First-principles data

Within r2SCAN, YHfZn2 [P4/mmm] is found to have a nearest neighbours (Hf–Zn) of 2.84 Å and a nearest neighbours (Y–Zn) of 3.08 Å.
Au2Pt3 [#166] was studied in r2SCAN, where its permittivity at 633 nm (ε1) equals -14 and its permittivity at 633 nm (ε2) equals 19.
Within r2SCAN, W2Ru5ZnB2 [P4/mbm] is found to have a plasma frequency of 3.80 eV, a rms Fermi velocity of 4.54 ×10⁵ m/s, a resistivity times mean free path of 16.3 ×10⁻¹⁶ Ω m², a lowest plasma frequency of 1.74 eV, a highest plasma frequency of 6.10 eV and a resistivity times mean free path along best axis of 6.80 ×10⁻¹⁶ Ω m².
BiCu2Rb4Sb [#38] was studied in r²SCAN+rVV10, where its distance to the next valence band equals 0.13 eV.